Within PBE+D3(BJ), AuAlCl2Br2 in #8 is found to have a mean distance from the Au site to its 5 nearest neighbours of 2.944 Å.